First-principles data

Crystal & Case & Theory & Remark & O-Si distance in the transition state (breaking bond) [Å] & Magnitude of the transition state's imaginary frequency (rigid slab) [cm-1] & Net Bader charge on the adsorbate in the transition state [e] & Zero-point correction to the forward barrier [eV] \\
\hline
the reaction SiH3OCH(CH3)2* → CH3CH(CH3)O* + SiH3* on Si-terminated C54-TiSi2(111) & - & rev-vdW-DF2 & a lower path, on which other bonds change too, may exist; the barrier may be too low, as DFT didn't follow the whole path; DFT didn't follow the whole path & 2.36 & 104 & -1.07 & -0.05 \\
SiCl$_2$OC(CH$_3$)(CHC(CH$_3$)(O))* → acac* + SiCl$_2$* on the Si-terminated IrSi(011) surface (b < a < c) & acac: acetylacetonate & rev-vdW-DF2 & - & 2.47 & 119 & -0.92 & -0.04 \\
the reaction SiO* → O* + Si* on Al-terminated Al3Ta(110) & - & rev-vdW-DF2 & - & 2.22 & 132 & -2.15 & -0.01 \\
conversion of the SiCl$_2$OC(CH$_3$)(CHC(CH$_3$)(O)) adsorbate to acetylacetonate and SiCl$_2$ adspecies at the Si-terminated (111) face of NiSi$_2$ & acac: acetylacetonate & rev-vdW-DF2 & - & 2.51 & 50 & -0.71 & -0.03 \\